compound, symmetry, system, functional, remark, result, observed
Li₃SbS₃ (lithium thioantimonate(III)), No. 148, "Pb(Sb) center, substituted fraction x = 1/4", GGA-PBEsol, -, energy of substitution 0.32 eV, -
Ga₂NP, No. 115, "O(N) center, substituted fraction x = 1/8", GGA-PBE, -, energy of substitution -1.95 eV, -
(001) Au₆Ag surface, No. 12, 12.7-Å-thick slab, GGA-PBEsol, -, mean nearest-neighbor separation 2.789 Å; distance between the top and bottom atomic planes of the slab 11.38 Å; shortest nearest-neighbor distance 2.724 Å, -
β-GaS, P63/mmc, "sheet, 2 layers", PBE+D3, doubtful, m_e* 0.21 m_e, -
B20 RuGe, P213, "(001) surface, 9.7 Å film", GGA-PBEsol, -, specific surface energy 1.91 J/m^2, -
(111) fcc elemental ruthenium surface, -, 10.9-Å-thick slab, RPBE, -, work function φ 4.78 eV, "Ru (P63/mmc): work function 4.52 eV (mean of literature values, surface cleanliness less certain)"
BeBrCl, No. 46, -, r2SCAN+D3(BJ), doubtful: it includes the strain energy of another functional's geometry, mixing enthalpy with respect to Ibam BeCl₂ and Ibam BeBr₂ 2.297 meV/atom, -
SnZnSe2, R3m, "sheet, 3 layers", PBE+D3(BJ), doubtful, E_vac − E_CBM 3.99 eV, -